DFT results

When the point defect $\mathrm{I_{i}}$ in molybdenum (Mo) (Im$\bar{3}$m, no. 229) (under 1 bar each of HI and H2, if no compound forms) is calculated with r2SCAN+rVV10 on rescaled r2SCAN geometries (remark: not checked against measurements; the small cell strains the interstitial, raising its energy), the log10 of the iodine solubility (atoms per host atom) at 100 °C is -153.8, the log10 of the iodine solubility (atoms per host atom) at 400 °C is -87.4 and the log10 of the iodine solubility (atoms per host atom) at 800 °C is -56.5.